Relaxed structures from a DFT study of these cases:
- the reaction Sn(CF3COO)3* + F* + CF3COOH(g) → Sn(CF3COO)4* + HF(g) at a top Sn atom (originally bonded to 5 O and 1 F) on fluorinated rutile SnO2(110), with 9.3 F per nm²
- the reaction Sn(CF3COO)4* → Sn vacancy + Sn(CF3COO)4(g) at a top Sn atom (originally bonded to 5 O and 1 F) on fluorinated rutile SnO2(110), with 9.3 F per nm²
- the reaction Sn* + 4 F* → Sn vacancy + SnF4(g) at a top Sn atom (originally bonded to 5 O and 1 F) on fluorinated rutile SnO2(110), with 9.3 F per nm²
- the reaction Sn* + 4 F* + 4 CF3COOH(g) → Sn vacancy + Sn(CF3COO)4(g) + 4 HF(g) at a top Sn atom (originally bonded to 5 O and 1 F) on fluorinated rutile SnO2(110), with 9.3 F per nm²
- a top Sn atom (originally bonded to 5 O and 1 F) carrying 3 CF3COO (the surface has 3 F fewer) on fluorinated rutile SnO2(110), with 9.3 F per nm²
- a top Sn atom (originally bonded to 5 O and 1 F) carrying 4 CF3COO (the surface has 4 F fewer) on fluorinated rutile SnO2(110), with 9.3 F per nm²

They can include metastable forms and reference structures, such as a clean host or a free molecule. Learned potentials proposed many of the starting structures, and made any amorphous part.

A slab (C8F32O92Sn48), relaxed in r2SCAN+rVV10 with the first 78 atoms held:
180
Lattice="11.7086 0 0 4.0184 10.9974 0 0 0 35" pbc="T T F"
F 2.622 1.834 6.001
F 5.241 3.667 6.001
F 7.865 5.499 6.001
F 10.487 7.33 6.001
F 13.108 9.16 6
F 4.019 10.996 6
F 7.162 0.92 6.77
F 9.783 2.751 6.77
F 12.404 4.586 6.769
F 3.317 6.419 6.77
F 5.939 8.251 6.77
F 8.559 10.085 6.769
Sn 11.705 0.003 7.896
Sn 2.618 1.837 7.897
Sn 5.239 3.67 7.898
Sn 7.86 5.502 7.898
Sn 10.481 7.336 7.897
Sn 13.102 9.168 7.897
O 9.626 0.187 8.003
O 4.697 1.655 8.011
O 12.247 2.02 8.004
O 7.318 3.487 8.01
O 3.159 3.853 8.006
O 9.939 5.321 8.011
O 5.781 5.686 8.006
O 12.56 7.154 8.012
O 8.402 7.519 8.005
O 3.473 8.987 8.01
O 11.023 9.352 8.005
O 6.094 10.82 8.011
Sn 5.851 0.004 8.1
Sn 8.472 1.837 8.101
Sn 11.093 3.67 8.098
Sn 13.714 5.503 8.1
Sn 4.627 7.336 8.1
Sn 7.248 9.169 8.099
O 7.161 0.921 9.353
O 9.782 2.755 9.352
O 12.402 4.587 9.352
O 3.316 6.42 9.352
O 5.937 8.254 9.352
O 8.558 10.087 9.352
O 11.704 0.006 9.982
O 2.617 1.838 9.983
O 5.239 3.671 9.983
O 7.86 5.503 9.983
O 10.481 7.336 9.983
O 13.102 9.17 9.983
Sn 1.308 0.92 11.277
Sn 3.929 2.753 11.277
Sn 6.55 4.586 11.278
Sn 9.171 6.419 11.278
Sn 11.792 8.252 11.277
Sn 14.413 10.085 11.277
O 9.217 0.772 11.363
Sn 7.162 0.921 11.416
O 5.106 1.071 11.364
O 11.839 2.604 11.364
Sn 9.783 2.753 11.415
O 7.727 2.903 11.363
O 2.751 4.437 11.364
Sn 12.404 4.586 11.414
O 10.348 4.736 11.364
O 5.373 6.27 11.362
Sn 3.317 6.42 11.415
O 12.969 6.569 11.362
O 7.994 8.103 11.363
Sn 5.938 8.252 11.415
O 3.882 8.402 11.363
O 10.614 9.936 11.362
Sn 8.559 10.085 11.415
O 6.503 10.235 11.362
O 11.706 0.004 12.594
O 2.618 1.837 12.595
O 5.239 3.671 12.595
O 7.86 5.504 12.595
O 10.482 7.336 12.595
O 13.102 9.169 12.594
O 7.146 0.936 13.398
O 9.755 2.762 13.449
O 5.931 8.27 13.45
O 12.395 4.606 13.46
O 3.293 6.431 13.461
O 8.572 10.114 13.461
Sn 2.605 1.858 14.634
Sn 7.846 5.513 14.632
Sn 10.482 7.351 14.635
Sn 15.722 10.996 14.632
O 9.663 0.146 14.66
O 4.646 1.703 14.712
O 12.258 1.987 14.675
O 7.289 3.545 14.694
Sn 5.24 3.67 14.66
Sn 11.077 3.669 14.741
O 3.179 3.84 14.687
O 9.912 5.372 14.745
O 5.789 5.663 14.673
O 12.539 7.192 14.749
O 8.426 7.493 14.68
O 3.438 9.01 14.731
Sn 7.266 9.185 14.74
Sn 13.088 9.187 14.659
O 11.048 9.31 14.656
O 6.077 10.859 14.715
Sn 5.891 0.049 14.783
Sn 8.423 1.807 14.764
Sn 13.709 5.506 14.797
Sn 4.619 7.336 14.752
O 7.182 0.898 16.015
O 9.77 2.722 16.012
O 5.957 8.244 16.035
O 12.385 4.564 16.075
O 3.337 6.42 16.094
O 8.634 10.039 16.058
O 11.682 0.009 16.701
O 2.555 1.911 16.7
O 5.225 3.715 16.745
O 7.8 5.563 16.701
O 10.45 7.444 16.739
O 13.036 9.233 16.779
Sn 1.268 0.96 17.924
Sn 9.156 6.404 17.921
Sn 3.932 2.73 17.99
Sn 9.657 2.677 18.019
Sn 6.567 4.576 18.019
O 10.274 4.703 18.047
O 12.953 6.582 18.042
Sn 11.801 8.23 18.029
Sn 14.406 10.137 18.022
O 6.469 10.284 17.959
O 11.759 2.571 18.142
O 2.752 4.398 18.099
O 8.029 8.128 18.095
Sn 5.954 8.286 18.073
O 3.889 8.459 18.114
Sn 8.549 10.171 18.075
O 4.917 1.069 18.246
Sn 12.364 4.563 18.154
O 5.426 6.296 18.17
Sn 3.322 6.406 18.171
O 9.405 0.768 18.428
O 7.782 3.103 18.361
O 10.455 9.615 18.865
F 2.477 1.868 19.314
F 5.175 3.749 19.327
F 7.844 5.706 19.331
F 10.573 7.033 19.277
F 13.147 9.085 19.348
F 4.2 10.921 19.335
F 12.317 4.611 20.065
F 3.32 6.484 20.078
O 6.221 8.707 20.178
O 8.071 10.026 20.24
O 6.55 1.148 20.517
F 9.556 2.655 20.571
C 7.021 9.488 20.727
Sn 10.49 9.962 20.911
C 7.722 1.14 20.952
O 8.311 0.057 21.23
F 7.645 3.506 21.195
C 8.431 2.46 21.334
O 9.466 8.098 21.496
O 11.645 8.235 21.488
F 10.021 5.333 21.608
C 10.589 7.599 21.764
C 6.646 9.909 22.181
F 2.864 0.211 22.333
C 10.639 6.206 22.42
F 5.364 9.67 22.407
F 8.839 2.376 22.59
F 11.877 5.814 22.635
O 9.816 10.746 22.652
F 7.375 9.219 23.063
F 9.974 6.243 23.573
C 10.073 10.188 23.817
O 10.589 9.125 24.033
F 4.32 0.456 24.854
F 6.329 1.279 24.89
C 5.616 0.142 24.961
F 9.843 10.582 26.144

A slab (C8F32O92Sn48), relaxed in r2SCAN+rVV10 with the first 78 atoms held:
180
Lattice="11.7086 0 0 4.0184 10.9974 0 0 0 35" pbc="T T F"
F 2.622 1.834 6.001
F 5.241 3.667 6.001
F 7.865 5.499 6.001
F 10.487 7.33 6.001
F 13.108 9.16 6
F 4.019 10.996 6
F 7.162 0.92 6.77
F 9.783 2.751 6.77
F 12.404 4.586 6.769
F 3.317 6.419 6.77
F 5.939 8.251 6.77
F 8.559 10.085 6.769
Sn 11.705 0.003 7.896
Sn 2.618 1.837 7.897
Sn 5.239 3.67 7.898
Sn 7.86 5.502 7.898
Sn 10.481 7.336 7.897
Sn 13.102 9.168 7.897
O 9.626 0.187 8.003
O 4.697 1.655 8.011
O 12.247 2.02 8.004
O 7.318 3.487 8.01
O 3.159 3.853 8.006
O 9.939 5.321 8.011
O 5.781 5.686 8.006
O 12.56 7.154 8.012
O 8.402 7.519 8.005
O 3.473 8.987 8.01
O 11.023 9.352 8.005
O 6.094 10.82 8.011
Sn 5.851 0.004 8.1
Sn 8.472 1.837 8.101
Sn 11.093 3.67 8.098
Sn 13.714 5.503 8.1
Sn 4.627 7.336 8.1
Sn 7.248 9.169 8.099
O 7.161 0.921 9.353
O 9.782 2.755 9.352
O 12.402 4.587 9.352
O 3.316 6.42 9.352
O 5.937 8.254 9.352
O 8.558 10.087 9.352
O 11.704 0.006 9.982
O 2.617 1.838 9.983
O 5.239 3.671 9.983
O 7.86 5.503 9.983
O 10.481 7.336 9.983
O 13.102 9.17 9.983
Sn 1.308 0.92 11.277
Sn 3.929 2.753 11.277
Sn 6.55 4.586 11.278
Sn 9.171 6.419 11.278
Sn 11.792 8.252 11.277
Sn 14.413 10.085 11.277
O 9.217 0.772 11.363
Sn 7.162 0.921 11.416
O 5.106 1.071 11.364
O 11.839 2.604 11.364
Sn 9.783 2.753 11.415
O 7.727 2.903 11.363
O 2.751 4.437 11.364
Sn 12.404 4.586 11.414
O 10.348 4.736 11.364
O 5.373 6.27 11.362
Sn 3.317 6.42 11.415
O 12.969 6.569 11.362
O 7.994 8.103 11.363
Sn 5.938 8.252 11.415
O 3.882 8.402 11.363
O 10.614 9.936 11.362
Sn 8.559 10.085 11.415
O 6.503 10.235 11.362
O 11.706 0.004 12.594
O 2.618 1.837 12.595
O 5.239 3.671 12.595
O 7.86 5.504 12.595
O 10.482 7.336 12.595
O 13.102 9.169 12.594
O 7.179 0.945 13.404
O 5.922 8.248 13.436
O 8.585 10.115 13.449
O 9.76 2.755 13.458
O 12.39 4.593 13.462
O 3.288 6.411 13.458
Sn 11.702 0 14.617
Sn 7.853 5.524 14.613
Sn 10.484 7.342 14.639
O 8.431 7.514 14.63
O 9.664 0.141 14.684
O 4.663 1.687 14.655
Sn 2.636 1.847 14.672
O 12.298 1.978 14.741
O 7.279 3.559 14.74
Sn 5.223 3.653 14.68
O 3.168 3.828 14.684
O 9.914 5.37 14.743
O 5.778 5.651 14.719
O 12.533 7.185 14.731
Sn 4.599 7.322 14.737
O 3.441 9.002 14.698
Sn 7.263 9.186 14.682
Sn 13.088 9.181 14.655
O 11.043 9.302 14.664
O 6.084 10.855 14.703
Sn 5.907 0.043 14.752
Sn 8.43 1.821 14.828
Sn 11.085 3.658 14.757
Sn 13.697 5.496 14.795
O 7.15 0.882 16.022
O 9.836 2.692 16.023
O 5.949 8.27 15.982
O 8.571 10.087 16.041
O 12.4 4.568 16.089
O 3.31 6.419 16.095
O 7.805 5.732 16.648
O 4.055 10.915 16.669
O 2.745 1.81 16.803
O 5.111 3.638 16.784
O 10.415 7.469 16.752
O 13.068 9.166 16.755
Sn 6.579 4.601 17.8
Sn 1.261 0.94 17.868
O 7.784 3.114 17.854
Sn 9.177 6.398 17.966
Sn 5.912 8.241 17.975
Sn 11.764 8.288 18.032
Sn 8.53 10.059 18.028
Sn 14.404 10.119 17.985
O 11.777 2.568 18.064
Sn 9.667 2.663 18.072
O 10.29 4.738 18.054
O 5.392 6.29 18.073
O 12.91 6.595 18.081
O 3.88 8.447 18.111
O 6.475 10.209 18.126
O 2.744 4.399 18.196
Sn 12.348 4.563 18.179
Sn 3.278 6.414 18.174
O 7.966 8.078 18.169
O 9.352 0.715 18.263
Sn 3.932 2.767 18.31
O 10.526 9.889 18.525
O 4.99 1.021 18.581
F 2.346 1.725 19.322
F 5.472 3.852 19.3
F 7.834 5.582 19.269
F 10.469 7.264 19.336
F 13.142 9.076 19.337
F 4.153 10.923 19.28
Sn 6.271 0.356 20.089
F 12.297 4.586 20.086
F 3.383 6.515 20.079
O 7.615 1.856 20.184
O 9.618 2.809 20.218
F 5.948 8.274 20.299
O 8.551 9.964 20.254
O 3.85 2.862 20.643
C 8.615 2.344 20.786
C 7.479 9.985 21.04
F 7.821 7.601 21.233
C 6.923 8.557 21.31
O 11.203 10.073 21.332
O 6.93 10.922 21.532
O 13.301 10.925 21.5
O 5.304 1.382 21.568
C 4.393 2.28 21.572
F 12.347 7.683 21.662
C 12.477 10.064 21.664
C 8.523 2.614 22.306
F 7.981 3.84 22.439
F 6.268 8.488 22.435
C 12.834 8.719 22.353
F 14.149 8.586 22.456
F 7.724 1.743 22.92
F 9.711 2.604 22.878
C 4.005 2.713 23.011
F 2.86 3.372 23.022
F 4.978 3.518 23.472
F 12.298 8.693 23.582
F 3.915 1.659 23.821

A slab (C8F32O92Sn48), relaxed in r2SCAN+rVV10 with the first 78 atoms held:
180
Lattice="11.7086 0 0 4.0184 10.9974 0 0 0 35" pbc="T T F"
F 2.622 1.834 6.001
F 5.241 3.667 6.001
F 7.865 5.499 6.001
F 10.487 7.33 6.001
F 13.108 9.16 6
F 4.019 10.996 6
F 7.162 0.92 6.77
F 9.783 2.751 6.77
F 12.404 4.586 6.769
F 3.317 6.419 6.77
F 5.939 8.251 6.77
F 8.559 10.085 6.769
Sn 11.705 0.003 7.896
Sn 2.618 1.837 7.897
Sn 5.239 3.67 7.898
Sn 7.86 5.502 7.898
Sn 10.481 7.336 7.897
Sn 13.102 9.168 7.897
O 9.626 0.187 8.003
O 4.697 1.655 8.011
O 12.247 2.02 8.004
O 7.318 3.487 8.01
O 3.159 3.853 8.006
O 9.939 5.321 8.011
O 5.781 5.686 8.006
O 12.56 7.154 8.012
O 8.402 7.519 8.005
O 3.473 8.987 8.01
O 11.023 9.352 8.005
O 6.094 10.82 8.011
Sn 5.851 0.004 8.1
Sn 8.472 1.837 8.101
Sn 11.093 3.67 8.098
Sn 13.714 5.503 8.1
Sn 4.627 7.336 8.1
Sn 7.248 9.169 8.099
O 7.161 0.921 9.353
O 9.782 2.755 9.352
O 12.402 4.587 9.352
O 3.316 6.42 9.352
O 5.937 8.254 9.352
O 8.558 10.087 9.352
O 11.704 0.006 9.982
O 2.617 1.838 9.983
O 5.239 3.671 9.983
O 7.86 5.503 9.983
O 10.481 7.336 9.983
O 13.102 9.17 9.983
Sn 1.308 0.92 11.277
Sn 3.929 2.753 11.277
Sn 6.55 4.586 11.278
Sn 9.171 6.419 11.278
Sn 11.792 8.252 11.277
Sn 14.413 10.085 11.277
O 9.217 0.772 11.363
Sn 7.162 0.921 11.416
O 5.106 1.071 11.364
O 11.839 2.604 11.364
Sn 9.783 2.753 11.415
O 7.727 2.903 11.363
O 2.751 4.437 11.364
Sn 12.404 4.586 11.414
O 10.348 4.736 11.364
O 5.373 6.27 11.362
Sn 3.317 6.42 11.415
O 12.969 6.569 11.362
O 7.994 8.103 11.363
Sn 5.938 8.252 11.415
O 3.882 8.402 11.363
O 10.614 9.936 11.362
Sn 8.559 10.085 11.415
O 6.503 10.235 11.362
O 11.706 0.004 12.594
O 2.618 1.837 12.595
O 5.239 3.671 12.595
O 7.86 5.504 12.595
O 10.482 7.336 12.595
O 13.102 9.169 12.594
O 7.179 0.94 13.405
O 5.925 8.247 13.435
O 8.589 10.113 13.447
O 9.763 2.748 13.462
O 12.392 4.586 13.463
O 3.29 6.406 13.457
Sn 0.002 0 14.632
Sn 2.626 1.839 14.648
Sn 7.853 5.52 14.625
Sn 10.487 7.34 14.645
O 8.431 7.508 14.647
O 9.672 0.14 14.706
O 4.658 1.69 14.67
O 12.291 1.98 14.728
O 7.288 3.554 14.713
Sn 5.237 3.657 14.651
O 3.172 3.821 14.707
O 9.913 5.368 14.743
O 5.782 5.656 14.702
O 12.536 7.181 14.722
Sn 4.602 7.323 14.734
O 3.444 9.006 14.71
Sn 7.266 9.184 14.682
Sn 13.089 9.179 14.66
O 11.043 9.301 14.667
O 6.086 10.85 14.672
Sn 5.907 0.042 14.755
Sn 8.433 1.818 14.828
Sn 11.079 3.656 14.763
Sn 13.696 5.492 14.796
O 7.145 0.895 16.023
O 9.814 2.711 16.045
O 5.952 8.272 15.985
O 8.562 10.092 16.038
O 12.389 4.567 16.088
O 3.315 6.423 16.088
O 5.178 3.653 16.734
O 7.8 5.681 16.674
O 4.11 10.934 16.699
O 2.709 1.757 16.767
O 10.428 7.451 16.756
O 13.066 9.162 16.754
Sn 6.565 4.6 17.894
Sn 1.29 0.943 17.978
O 7.75 3.105 17.97
Sn 9.181 6.386 17.962
Sn 5.923 8.242 17.977
Sn 8.567 10.058 18.03
Sn 14.424 10.116 17.956
O 11.799 2.557 18.112
Sn 3.957 2.728 18.075
Sn 9.656 2.658 18.101
O 2.752 4.385 18.101
O 10.291 4.716 18.076
O 5.395 6.278 18.093
O 12.904 6.601 18.083
Sn 11.754 8.308 18.065
O 3.898 8.438 18.1
Sn 12.358 4.563 18.178
Sn 3.27 6.406 18.163
O 7.967 8.074 18.16
O 6.494 10.22 18.178
O 9.38 0.711 18.259
O 4.992 1.003 18.567
O 10.511 9.863 18.551
F 2.512 1.885 19.346
F 5.242 3.783 19.297
F 7.833 5.599 19.304
F 10.461 7.226 19.343
F 13.216 9.064 19.315
F 4.164 10.914 19.328
F 12.359 4.581 20.086
F 3.379 6.468 20.067
O 9.571 2.783 20.236
Sn 6.138 0.367 20.308
O 7.564 1.816 20.282
F 5.912 8.21 20.29
O 8.499 9.947 20.284
C 8.569 2.344 20.833
C 7.4 9.951 21.033
O 4.894 1.954 21.122
O 11.358 9.94 21.108
F 7.786 7.579 21.249
C 6.871 8.516 21.309
O 6.817 10.883 21.496
F 12.502 7.652 21.582
C 12.562 10.059 21.599
O 9.254 0.035 21.661
F 14.383 8.617 22.061
C 13.061 8.706 22.182
C 4.846 1.412 22.263
C 8.498 2.727 22.329
F 8.044 3.994 22.375
F 6.206 8.447 22.427
O 5.476 0.358 22.485
F 2.982 2.729 22.869
F 9.676 2.671 22.916
F 7.631 1.959 22.991
C 4.037 2.105 23.372
F 12.748 8.661 23.486
F 4.836 3.007 23.962
F 3.638 1.226 24.284

A slab (C8F32O92Sn48), relaxed in r2SCAN+rVV10 with the first 78 atoms held:
180
Lattice="11.7086 0 0 4.0184 10.9974 0 0 0 35" pbc="T T F"
F 2.622 1.834 6.001
F 5.241 3.667 6.001
F 7.865 5.499 6.001
F 10.487 7.33 6.001
F 13.108 9.16 6
F 4.019 10.996 6
F 7.162 0.92 6.77
F 9.783 2.751 6.77
F 12.404 4.586 6.769
F 3.317 6.419 6.77
F 5.939 8.251 6.77
F 8.559 10.085 6.769
Sn 11.705 0.003 7.896
Sn 2.618 1.837 7.897
Sn 5.239 3.67 7.898
Sn 7.86 5.502 7.898
Sn 10.481 7.336 7.897
Sn 13.102 9.168 7.897
O 9.626 0.187 8.003
O 4.697 1.655 8.011
O 12.247 2.02 8.004
O 7.318 3.487 8.01
O 3.159 3.853 8.006
O 9.939 5.321 8.011
O 5.781 5.686 8.006
O 12.56 7.154 8.012
O 8.402 7.519 8.005
O 3.473 8.987 8.01
O 11.023 9.352 8.005
O 6.094 10.82 8.011
Sn 5.851 0.004 8.1
Sn 8.472 1.837 8.101
Sn 11.093 3.67 8.098
Sn 13.714 5.503 8.1
Sn 4.627 7.336 8.1
Sn 7.248 9.169 8.099
O 7.161 0.921 9.353
O 9.782 2.755 9.352
O 12.402 4.587 9.352
O 3.316 6.42 9.352
O 5.937 8.254 9.352
O 8.558 10.087 9.352
O 11.704 0.006 9.982
O 2.617 1.838 9.983
O 5.239 3.671 9.983
O 7.86 5.503 9.983
O 10.481 7.336 9.983
O 13.102 9.17 9.983
Sn 1.308 0.92 11.277
Sn 3.929 2.753 11.277
Sn 6.55 4.586 11.278
Sn 9.171 6.419 11.278
Sn 11.792 8.252 11.277
Sn 14.413 10.085 11.277
O 9.217 0.772 11.363
Sn 7.162 0.921 11.416
O 5.106 1.071 11.364
O 11.839 2.604 11.364
Sn 9.783 2.753 11.415
O 7.727 2.903 11.363
O 2.751 4.437 11.364
Sn 12.404 4.586 11.414
O 10.348 4.736 11.364
O 5.373 6.27 11.362
Sn 3.317 6.42 11.415
O 12.969 6.569 11.362
O 7.994 8.103 11.363
Sn 5.938 8.252 11.415
O 3.882 8.402 11.363
O 10.614 9.936 11.362
Sn 8.559 10.085 11.415
O 6.503 10.235 11.362
O 11.706 0.004 12.594
O 2.618 1.837 12.595
O 5.239 3.671 12.595
O 7.86 5.504 12.595
O 10.482 7.336 12.595
O 13.102 9.169 12.594
O 7.173 0.942 13.405
O 5.927 8.253 13.438
O 9.761 2.751 13.461
O 12.391 4.59 13.462
O 3.29 6.409 13.458
O 8.585 10.116 13.452
Sn 11.707 0 14.636
Sn 2.624 1.84 14.645
Sn 5.235 3.66 14.648
Sn 7.851 5.521 14.624
Sn 10.486 7.341 14.641
O 8.43 7.509 14.646
O 9.669 0.142 14.696
O 4.658 1.692 14.677
O 12.289 1.98 14.723
O 7.287 3.555 14.712
O 3.17 3.823 14.702
O 9.911 5.368 14.745
O 5.782 5.658 14.694
O 12.537 7.184 14.728
Sn 4.604 7.326 14.734
O 3.444 9.007 14.711
Sn 7.267 9.186 14.693
Sn 13.089 9.182 14.661
O 11.043 9.302 14.664
O 6.083 10.851 14.685
Sn 5.905 0.042 14.761
Sn 8.43 1.818 14.823
Sn 11.079 3.657 14.76
Sn 13.697 5.494 14.796
O 7.154 0.886 16.022
O 9.821 2.697 16.039
O 5.951 8.271 15.992
O 12.391 4.562 16.083
O 3.318 6.424 16.088
O 8.569 10.09 16.053
O 5.166 3.673 16.726
O 7.79 5.685 16.671
O 10.419 7.46 16.746
O 4.082 10.943 16.709
O 2.699 1.768 16.762
O 13.066 9.176 16.76
O 7.734 3.083 17.924
Sn 6.562 4.596 17.892
Sn 1.285 0.943 17.971
O 10.284 4.716 18.049
Sn 9.175 6.389 17.952
Sn 5.925 8.25 17.986
Sn 11.752 8.3 18.049
Sn 14.409 10.122 17.988
O 11.794 2.558 18.117
Sn 3.948 2.742 18.061
Sn 9.647 2.664 18.09
O 2.745 4.391 18.107
O 5.397 6.284 18.103
O 12.903 6.596 18.061
O 3.897 8.448 18.113
Sn 8.578 10.064 18.054
Sn 12.351 4.565 18.172
Sn 3.27 6.413 18.163
O 7.972 8.079 18.165
O 6.498 10.228 18.169
O 9.362 0.719 18.309
O 5.043 1.041 18.505
O 10.531 9.866 18.579
F 2.527 1.862 19.338
F 5.23 3.796 19.29
F 7.839 5.572 19.297
F 10.469 7.203 19.319
F 13.203 9.014 19.325
F 4.167 10.922 19.338
F 12.339 4.594 20.079
F 3.364 6.484 20.068
Sn 6.217 0.505 20.221
O 9.565 2.828 20.211
F 5.995 8.226 20.296
O 8.507 10.065 20.251
O 7.407 2.229 20.456
C 8.552 2.53 20.878
O 12.005 10.802 20.956
O 4.799 1.952 21.079
F 7.944 7.599 21.116
C 7.479 9.965 21.079
C 7.006 8.499 21.283
O 10.989 8.884 21.517
C 11.939 9.626 21.523
F 14.325 9.836 21.712
O 6.919 10.833 21.679
C 4.909 1.419 22.212
F 13.424 7.959 22.308
C 13.248 9.271 22.276
O 5.679 0.442 22.378
C 8.772 2.657 22.41
F 6.403 8.333 22.426
F 9.13 3.909 22.701
F 9.737 1.827 22.797
F 3.014 2.588 22.996
F 7.659 2.366 23.082
C 4.134 2.01 23.402
F 13.151 9.73 23.533
F 4.912 2.933 23.986
F 3.849 1.067 24.293

A slab (C8F32O92Sn48), relaxed in r2SCAN+rVV10 with the first 78 atoms held:
180
Lattice="11.7086 0 0 4.0184 10.9974 0 0 0 35" pbc="T T F"
F 2.622 1.834 6.001
F 5.241 3.667 6.001
F 7.865 5.499 6.001
F 10.487 7.33 6.001
F 13.108 9.16 6
F 4.019 10.996 6
F 7.162 0.92 6.77
F 9.783 2.751 6.77
F 12.404 4.586 6.769
F 3.317 6.419 6.77
F 5.939 8.251 6.77
F 8.559 10.085 6.769
Sn 11.705 0.003 7.896
Sn 2.618 1.837 7.897
Sn 5.239 3.67 7.898
Sn 7.86 5.502 7.898
Sn 10.481 7.336 7.897
Sn 13.102 9.168 7.897
O 9.626 0.187 8.003
O 4.697 1.655 8.011
O 12.247 2.02 8.004
O 7.318 3.487 8.01
O 3.159 3.853 8.006
O 9.939 5.321 8.011
O 5.781 5.686 8.006
O 12.56 7.154 8.012
O 8.402 7.519 8.005
O 3.473 8.987 8.01
O 11.023 9.352 8.005
O 6.094 10.82 8.011
Sn 5.851 0.004 8.1
Sn 8.472 1.837 8.101
Sn 11.093 3.67 8.098
Sn 13.714 5.503 8.1
Sn 4.627 7.336 8.1
Sn 7.248 9.169 8.099
O 7.161 0.921 9.353
O 9.782 2.755 9.352
O 12.402 4.587 9.352
O 3.316 6.42 9.352
O 5.937 8.254 9.352
O 8.558 10.087 9.352
O 11.704 0.006 9.982
O 2.617 1.838 9.983
O 5.239 3.671 9.983
O 7.86 5.503 9.983
O 10.481 7.336 9.983
O 13.102 9.17 9.983
Sn 1.308 0.92 11.277
Sn 3.929 2.753 11.277
Sn 6.55 4.586 11.278
Sn 9.171 6.419 11.278
Sn 11.792 8.252 11.277
Sn 14.413 10.085 11.277
O 9.217 0.772 11.363
Sn 7.162 0.921 11.416
O 5.106 1.071 11.364
O 11.839 2.604 11.364
Sn 9.783 2.753 11.415
O 7.727 2.903 11.363
O 2.751 4.437 11.364
Sn 12.404 4.586 11.414
O 10.348 4.736 11.364
O 5.373 6.27 11.362
Sn 3.317 6.42 11.415
O 12.969 6.569 11.362
O 7.994 8.103 11.363
Sn 5.938 8.252 11.415
O 3.882 8.402 11.363
O 10.614 9.936 11.362
Sn 8.559 10.085 11.415
O 6.503 10.235 11.362
O 11.706 0.004 12.594
O 2.618 1.837 12.595
O 5.239 3.671 12.595
O 7.86 5.504 12.595
O 10.482 7.336 12.595
O 13.102 9.169 12.594
O 7.145 0.938 13.406
O 9.763 2.737 13.461
O 12.402 4.577 13.457
O 3.325 6.407 13.456
O 5.935 8.261 13.454
O 8.579 10.114 13.465
Sn 2.604 1.843 14.634
Sn 5.248 3.662 14.616
Sn 7.873 5.521 14.633
Sn 10.488 7.338 14.631
Sn 4.016 10.987 14.641
O 9.669 0.133 14.71
O 4.646 1.697 14.696
O 12.256 1.976 14.698
O 7.304 3.558 14.718
O 3.18 3.826 14.702
O 9.917 5.349 14.68
O 5.812 5.668 14.725
O 12.553 7.18 14.693
O 8.424 7.495 14.661
O 3.443 9.004 14.721
Sn 7.271 9.184 14.734
Sn 13.087 9.173 14.666
O 11.047 9.31 14.669
O 6.071 10.851 14.695
Sn 5.888 0.04 14.813
Sn 8.431 1.804 14.778
Sn 11.075 3.659 14.754
Sn 13.708 5.496 14.772
Sn 4.631 7.341 14.756
O 7.177 0.922 16.022
O 9.776 2.722 16.058
O 12.39 4.561 16.077
O 3.325 6.429 16.062
O 5.947 8.3 16.066
O 8.559 10.063 16.08
O 2.563 1.824 16.708
O 5.236 3.696 16.664
O 7.901 5.614 16.735
O 10.486 7.339 16.665
O 4.039 10.951 16.736
O 13.064 9.134 16.784
Sn 6.518 4.676 17.835
Sn 3.945 2.727 17.93
Sn 1.293 0.91 17.986
F 7.775 3.089 18.037
O 2.777 4.379 18.047
O 5.39 6.318 17.993
Sn 11.787 8.143 18.048
Sn 14.368 10.113 18.01
O 4.987 1.101 18.091
Sn 9.802 2.637 18.084
O 10.298 4.653 18.072
Sn 3.32 6.394 18.112
Sn 9.257 6.463 18.057
O 13.011 6.532 18.067
Sn 5.946 8.278 18.114
F 10.57 9.829 18.115
Sn 8.551 10.211 18.117
O 11.849 2.544 18.157
Sn 12.391 4.556 18.161
O 8.004 8.186 18.225
O 3.876 8.442 18.188
O 6.47 10.254 18.289
O 9.367 0.765 18.374
O 5.276 3.777 19.212
F 2.539 1.872 19.319
F 7.843 5.471 19.275
O 10.526 7.303 19.313
F 13.097 9.118 19.349
F 4.109 10.938 19.363
F 12.421 4.541 20.078
F 3.475 6.298 20.056
O 9.599 3.076 20.234
O 5.933 7.77 20.26
O 8.947 10.446 20.278
O 7.461 3.035 20.84
C 5.382 0.413 20.921
O 4.965 1.605 20.913
C 8.674 3.397 20.979
F 7.693 0.02 21.108
Sn 5.54 3.647 21.133
O 5.969 5.696 21.137
C 5.572 6.902 21.072
C 6.582 0.073 21.846
F 9.498 5.463 21.756
O 3.512 3.818 21.87
F 3.93 8.415 21.907
C 9.053 4.29 22.187
C 4.741 7.435 22.266
F 10.425 9.904 22.453
F 6.745 1.021 22.787
F 9.992 3.698 22.916
F 4.024 6.468 22.853
C 3.965 3.727 23.032
F 7.976 4.497 22.966
O 5.217 3.594 23.229
F 5.61 7.908 23.179
F 1.796 4.052 23.903
C 3.03 3.743 24.254
F 3.042 2.522 24.802
F 3.473 4.622 25.15
